Calculated properties

AM05+SOC predicts that Ce₆CoSn₂ (#189) has a largest absolute orbital contribution to an atom's magnetic moment of 0.080 μ_B.
PBEsol+SOC predicts that a neutral hydrogen interstitial in Ge₂HfO₈Ti (#44) (24-atom host supercell) (remark: doubtful) has a largest absolute orbital contribution to an atom's magnetic moment of 0.002 μ_B.
r2SCAN+SOC gives a tungsten dopant on an aluminum site in manganese aluminum (#221) (25% W doping) a largest absolute orbital contribution to an atom's magnetic moment of 0.028 μ_B.
PBEsol+SOC predicts that the (010) CoGeU surface (#62) (slab thickness = 4.3 Å) (remark: doubtful: differences from other cells or methods may come from unequal k-meshes, smearings or other settings) has a largest absolute orbital contribution to an atom's magnetic moment of 0.347 μ_B.
r2SCAN+SOC predicts that the (11-20) ErO₂Rb surface (#166) (slab thickness = 3.4 Å) (remark: doubtful: the cells may be in different spin or electronic states, so their differences needn't come from the stated change) has a largest absolute orbital contribution to an atom's magnetic moment of 0.952 μ_B.